Task: estimate the DFT (PBEsol) result for GeSn3O8 (Pmmm) (remark: doubtful: two programs disagree under PBEsol).
Answer: computed E_g (direct) 0.713 eV

Task: estimate the HSE06+D3(BJ) result for Sb4O2S2TeSe (Cm) (+2% uniaxial strain along [010], other dimensions held).
Answer: computed E_g (direct) 1.419 eV